First-principles data

r2SCAN+rVV10 gives a free-standing (001) slab of antipolar orthorhombic (Pbca) Hf0.5Zr0.5O2 with 6 cation layers (indexed with a = 10.0 Å, b = 5.2 Å, c = 5.1 Å, alternating Hf/Zr planes, +3% in-plane biaxial strain, unpassivated) (remark: not checked against measurements; it may have no barrier to the lower form; only metastable) a mean d(M–O_2c) on the higher-E_vac face of 1.97 angstrom, a mean QTAIM charge of O coordinated by 2 cations at the surface with the higher vacuum level of -1.22 e, a mean d(M–O_3c) on the higher-E_vac face of 2.12 angstrom, a mean QTAIM charge of O coordinated by 3 cations at the surface with the higher vacuum level of -1.32 e, a mean d(M–O_4c) on the higher-E_vac face of 2.28 angstrom and a mean QTAIM charge of O coordinated by 4 cations at the surface with the higher vacuum level of -1.39 e.